DFT results

compound & symmetry & system & method & result \\
\hline
CTe2 & Pnma & - & mBJ & electron effective mass m* 0.94 m₀ \\
tetragonal Cl$_5$MoORb$_2$ & I4mm & (110) biaxial strain, ε$_∥$ = +2%, ε$_⊥$ = 0 & PBEsol+DMFT & largest long-lived d-shell local moment in the paramagnetic state 0.935 μB; max. d-shell μ$_{inst}$ 1.737 μB \\